{"formula": "Si–Al–B–O glass (24.6 at.% Si, 6.3 at.% Al, 4.2 at.% B and 64.9 at.% O)", "xc": "r²SCAN with HSE06's shift", "remark": "a learned potential made the glass", "calculated Tauc gap energy ET [eV]": 7.22, "refractive index at 633 nm": 1.468}
{"formula": "SiC3.25N0.75 glass (ρ = 3.135 g/cm³)", "xc": "r²SCAN+rVV10", "remark": "a learned potential made the glass", "modulus of elasticity in tension [GPa]": 403, "average atomic coordination": 3.56, "average distance between bonded atoms [Å]": 1.627, "formation energy per atom (E_form) [eV per atom]": 0.199, "hydrostatic pressure [GPa]": 14}
{"formula": "GeSiTeSe glass (atomic ratio Ge:Si:Te:Se = 5:25:45:25)", "xc": "r²SCAN+rVV10", "remark": "a learned potential made the glass", "mass per unit volume [g/cm3]": 4.293, "modulus of elasticity in tension [GPa]": 15.7, "average atomic coordination": 2.62, "average distance between bonded atoms [Å]": 2.481, "formation energy per atom (E_form) [eV per atom]": -0.123}
{"formula": "Si–Mg–Al–O glass (19.5 at.% Si, 14 at.% Mg, 5.4 at.% Al and 61.1 at.% O)", "xc": "r²SCAN with HSE06's shift", "remark": "a learned potential made the glass", "calculated Tauc gap energy ET [eV]": 5.96, "refractive index at 633 nm": 1.568}
{"formula": "Ti–Te–O glass (30 at.% Ti, 3.3 at.% Te and 66.7 at.% O)", "xc": "r2SCAN", "remark": "a learned potential made the glass", "static dielectric constant": 31.3}
{"formula": "Si–B–O–N glass (35.1 at.% Si, 6.7 at.% B, 14 at.% O and 44.2 at.% N)", "xc": "r²SCAN with HSE06's shift", "remark": "a learned potential made the glass", "calculated Tauc gap energy ET [eV]": 4.62, "refractive index at 633 nm": 1.891}
{"formula": "Si–B–Ge–O glass (21.3 at.% Si, 9.4 at.% B, 4.2 at.% Ge and 65.1 at.% O)", "xc": "r2SCAN", "remark": "a learned potential made the glass", "static dielectric constant": 3.97}
{"formula": "Si–B–Al–Y–O–N glass (26.8 at.% Si, 4.9 at.% B, 3 at.% Al, 3 at.% Y, 46.7 at.% O and 15.6 at.% N)", "xc": "r²SCAN+rVV10", "remark": "a learned potential made the glass", "mass per unit volume [g/cm3]": 2.701, "modulus of elasticity in tension [GPa]": 97.2, "average coordination number of the cations": 4.06, "average distance between bonded atoms [Å]": 1.734, "formation energy per atom (E_form) [eV per atom]": -2.45}